Simulation summary

Q: What does DFT-r2SCAN give for the (001) surface of Ho2Au2Sn in P42/mnm (ending in half a plane of Sn over Au)?
A: The change in distance of the outermost Sn atoms from the slab midplane on relaxation is -0.48 Å.

Task: estimate the DFT-HSE06 result for a Ti-for-Nb substitution (TiNb) in GeNb2O6 in Cc, monoclinic (Wyckoff position 4a (0.16, 0.25, 0.38)) (remark: further charges may be stable).
Answer: (1+/1-) CTL above the VBM 0.66 eV and (1+/1-) CTL below the CBM 2.03 eV